DFT results

Q: What does DFT-r2SCAN give for the BeCo2Y2Si (0 1 1) surface (#12)?
A: The WF is 2.41 eV.

Q: What does DFT-r2SCAN give for Lu7ScHf6N14 (R-3)?
A: The volume is 12.3 A^3/atom.

Q: What does DFT-r2SCAN give for WVC (#33)?
A: The elastic shear modulus is 163 GPa and the Young's modulus is 415 GPa.

Task: estimate the r2SCAN+rVV10 result for the AgCuBa3 (2 0 -1) surface (#12).
Answer: surface energy per unit area 0.33 J/m2

Q: What does r2SCAN+rVV10 give for the (001) surface of Y(O2)(OH)·3H2O (P21/m) (remark: about 1.0 eV more on a face of like energy)?
A: The semi-local DFT ionization potential (IP) is 5.57 eV and the electron affinity (semilocal DFT) is 1.26 eV.

Task: estimate the r2SCAN+rVV10 result for AlZnBaNaSe4 (#125).
Answer: formation energy from the elements -1.38 eV/atom

Task: estimate the derived from HSE06, and from the study of self-trapping (r2SCAN, with the carrier's self-interaction removed), with any spin-orbit correction result for ScKOF2 (#123).
Answer: calculated band gap (including any spin-orbit correction) minus the self-trapped hole level depth 2.98 eV

Q: What does DFT-r2SCAN give for ScSnSbO6 (P42nm)?
A: The total magnetic moment per atom is 0.00 Bohr magnetons per atom.

Task: estimate the DFT-r2SCAN result for Sr3Ru4O16 (P-4) (remark: the magnetic order is undecided).
Answer: largest atom-resolved magnetic moment 0.79 μ_B, volume magnetization μ0M 0.07 T, absolute spin polarisation at the Fermi level 99 % and energy gain of the FM state over the most stable alternative spin configuration -4 meV per magnetic atom

Q: What does DFT-r2SCAN give for Be2BPN4 (Pc)?
A: The total magnetic moment per atom is 0.00 Bohr magnetons per atom.

Q: What does DFT-r2SCAN give for AlMg2 (#70)?
A: The formation energy from the elements is 0.04 eV/atom.

Q: What does r2SCAN with independent particles and HSE06's gap give for SrBON (#161) (gap: HSE06, wavelength: 589, thickness: 500)?
A: The polarization-dependent absorption edge shift is 0.01 eV, the linear absorption coefficient at a wavelength of 589 nm is 0.00 per μm, the theoretical maximum solar cell efficiency for a film 500 nm thick is 0.0 %, the ε∞ (IPA) is 3.46 and the Abbe's number is 38.9.

Task: estimate the DFT-r2SCAN result for the Al2Ni20VB6 (1 1 1) surface (#225).
Answer: r²SCAN adsorption energy of H -0.65 eV, E_ads of OH (r2SCAN) -0.58 eV and E_ads(H) − E_ads(OH) (r²SCAN) -0.07 eV

Q: What does r2SCAN+rVV10 give for Ba4Li3CsSb3 (#187)?
A: The elastic shear modulus is 9 GPa and the Young's modulus is 23 GPa.

Task: estimate the r2SCAN+D4 result for Bi2OTeS (#129).
Answer: elastic shear modulus 25 GPa and Young's modulus 66 GPa

Q: What does r2SCAN+rVV10 give for Sn2HfPtPb2O12 (#13)?
A: The total magnetic moment per atom is 0.00 Bohr magnetons per atom.

Q: What does DFT-r2SCAN give for Ni2WTa3N (#227)?
A: The volume is 13.4 A^3/atom.

Q: What does DFT-r2SCAN give for the NiCa2Si3 (0 1 1) surface (#20) (spin-restricted)?
A: The WF is 3.69 eV.

Task: estimate the DFT-r2SCAN result for RuCuSr2O6 (#11).
Answer: calculated minimum vertical gap between the valence and conduction bands 0.45 eV

Task: estimate the DFT-r2SCAN result for Cu5Pt27 (#139).
Answer: elastic shear modulus 77 GPa and Young's modulus 209 GPa

Q: What does DFT-r2SCAN give for In2Zr4N (#141)?
A: The ρ_calc is 7.38 g/cc, the decomposition energy (negative if stable) is 52 meV/atom, the cohesive energy (E_coh) is 5.45 eV/atom and the N(EF) is 0.42 per eV per atom.

Q: What does DFT-r2SCAN give for ReMnO5 (#82)?
A: The total magnetic moment per atom is 0.00 Bohr magnetons per atom.

Task: estimate the DFT-HSE06 result for LiSn2O6H3 (#8).
Answer: calculated minimum vertical gap between the valence and conduction bands 4.95 eV

Q: What does DFT-HSE06 give for PbCa3O4 (#139)?
A: The calculated electronic band gap is 2.43 eV.